[PBE0-D3(BJ)//ωB97X-D3(BJ)] gas-phase oxidative addition NbHCp2 + NH3 → NbH2(NH2)Cp2 (remark: the same calculation in ωB97M-V missed its lab check on activation energies): activation enthalpy ΔH‡ at 298 K for the triplet pathway from isolated reactants = 190.8 kJ mol⁻¹
[rev-vdW-DF2] AlH(CH₃)₂/Al₃Ta(110) (Al-terminated, Al precoverage 17.2 nm⁻²), simulation cell of 1.4 nm² in the surface plane: total net Bader charge summed over the adsorbate atoms = -0.23 e, work-function difference between the surface with and without the adsorbate = 0.04 eV, highest harmonic vibrational frequency of the adsorbate = 3005 cm-1
[DFT-r2SCAN] Co diffusion along the Σ7 (0001) twist grain boundary in hcp Ru (remark: this method missed its lab check): segregation energy relative to the most stable site in bulk Ru (negative = favourable) = -0.33 eV
[ωB97M-V/SMD//B3LYP-D4] intermediate in the aqueous cleavage of the Ga-N bond of Ga(OH)F(H2O)-NHGa(OH)2(H2O) (a cluster model of GaN) by H2O2 (keeping its O-O bond), 3 further explicit waters, etchant at 1 mol/L, a path on which the metal first binds the new group; at this point: with the bond whole and a new group other than water on the metal: Ga-N Wiberg bond order (bond to the leaving group) = 0.55, IAO charge on the central Ga atom = 1.40 e, leaving N atom charge (IAO) = -0.96 e
[HSE06 on r2SCAN geometries] Se-substituted GaSb (F-43m, Sb-site dopant fraction 6.25%, dopant concentration 1.1×10²¹ cm⁻³), neutral dopants in a periodic supercell, lattice constants fixed at the undoped r2SCAN+rVV10 values, without SOC (remark: this method missed its lab check; the mass is rough, as the band is strongly mixed; the sampled k-points may miss some valleys): electron conductivity effective mass = 0.217 m₀, unscreened plasma energy ħω_p = 2.64 eV
[r2SCAN+rVV10] hydroxylated rutile SnO₂(110) with 4.7 terminal and 4.7 bridging OH groups per nm², reaction OH* + NH3 → NH2* + H2O (surface group's replacement), 1.29 nm² slab cell (remark: sensitive to the slab's thickness): d(H–O) at the TS (bond formed) = 1.04 Å, d(Sn–N) at the TS (bond formed) = 2.63 Å, TS bond length of the N–H bond that is cleaved = 1.51 Å, TS bond length of the Sn–O bond that is cleaved = 2.48 Å, minimum possible magnitude of the imaginary frequency at the saddle point = 323 cm-1
[DFT-r2SCAN] ZrAl₃ (zirconium trialuminide) (space group I4/mmm), D0_23, relaxed (001)[110] shear: volumetric strain at a shear strain of 1.4% = 0.0 %, volumetric strain at a shear strain of 3.5% = 0.1 %, volumetric strain at a shear strain of 7% = 0.5 %, volumetric strain at a shear strain of 10.5% = 1.0 %, volumetric strain at a shear strain of 14% = 1.7 %, volumetric strain at a shear strain of 17.5% = 2.7 %
[HISS] O vacancy near the interface of HfO2/SiO2 on Si(001) (model 2), 0.6 Å into amorphous SiO₂ from interface 3 (second SiO₂/HfO₂ interface), site bonded to 1 Hf and 1 Si (remark: one site in one model; a metastable level in HSE06; a nearby site is lower; a lower state of another sort isn't counted; the same calculation in HSE06 missed its lab check): thermodynamic transition level ε(+2/+1) relative to the Si valence band maximum = 0.07 eV
[r2SCAN+rVV10] Ge(111) with every top Ge atom bearing a single F, etch step (*Ge)GeF3 + HCl(g) → *GeH + GeClF3(g) (HCl breaking the last Ge-Ge back bond; once the site has reacted with 2 F2), lateral cell area of 1.25 nm² (remark: not checked against measurements; an adsorbed atom starts beneath the surface): E_ads of the reactant prior to reaction (more negative = stronger binding) = -0.30 eV, E_rxn at the best site found, isolated reactants to isolated products = -0.18 eV
[G0W0@ωB97X-D3(BJ)//ωB97X-D3(BJ)] gaseous NiMe2, name: dimethylnickel (remark: not checked against measurements; a ground state's spin is unsure): EB of occupied level 7 (numbered from the HOMO, degenerate levels grouped) = 11.4 eV, EB of occupied level 8 (numbered from the HOMO, degenerate levels grouped) = 12.1 eV, EB of occupied level 9 (numbered from the HOMO, degenerate levels grouped) = 12.2 eV, EB of occupied level 10 (numbered from the HOMO, degenerate levels grouped) = 12.4 eV, EB of occupied level 11 (numbered from the HOMO, degenerate levels grouped) = 12.7 eV, EB of occupied level 12 (numbered from the HOMO, degenerate levels grouped) = 13.4 eV
[DFT-r2SCAN] Nb₂N (diniobium nitride) (space group P3̄1m), Ti diffusion by exchange with a vacancy, substitutional on the Nb site, paired with V_Nb: QTAIM charge of Ti in the ground-state configuration = 1.29 e, magnetic moment of the titanium atom in the minimum-energy configuration = 0 μ_B, relaxation volume in the lowest-energy state = -5.9 Å3, minimum Ti-N distance in the ground state = 2.11 Å
[optB86b-vdW on r2SCAN geometries] W (space group Pm-3n), dissolved Pt (remark: the same calculation in r2SCAN missed its lab check on differences between solutes): equilibrium activation enthalpy of vacancy-assisted diffusion, with its most stable site as the zero of energy = 6.62 eV